Computed values

Task: estimate the r2SCAN+rVV10 result for P-3m1 PtSe2(0001) on P3221 CaIr2P2(0001) (remark: this method failed a lab check: work of separation).
Answer: separation work 1.20 J m-2

Q: What does r2SCAN+rVV10 give for P21/c LaTaO4 (100) covered by Pm-3m SrTiO3 (110)?
A: The separation work is 1.25 J m-2, the minimum atom–atom distance between film and substrate is 2.37 Å and the interface dipole barrier is 0.165 eV.

Q: What does r2SCAN+rVV10 give for P63/mmc InGaO3 (0001) covered by Fm-3m Pd (111) (remark: this method failed a lab check: work of separation)?
A: The separation work is 1.15 J m-2.

Q: What does r2SCAN+rVV10 give for Fm-3m BaSe (100) covered by Fdd2 PtF4 (010)?
A: The separation work is 1.67 J m-2, the minimum atom–atom distance between film and substrate is 2.48 Å and the interface dipole barrier is 5.40 eV.